Calculated properties

r2SCAN+rVV10 predicts that P-3m1 Ag2F(01-11) on F-43m BP(110) has a d_min (film–substrate) of 1.43 Å and an interface dipole of -0.60 eV. r²SCAN gives Pd/AlGaN2(0001) an interfacial energy γ of 0.02 J/m². r2SCAN+rVV10 gives the Mo2N(100)–Sn(100) interface an interface separation energy of 2.10 J/m², a wetting angle of 0 deg and a separation between the metal and substrate slabs of 2.39 Å. r2SCAN+rVV10 gives the Nb2O5(111)–Pb(111) interface (remark: this method failed a lab check: a work of adhesion's change between two substrates) an interface separation energy of 0.41 J/m², a work of adhesion (lesser of the work of separation and twice the metal surface energy) of 0.41 J/m² and a wetting angle of 97 deg.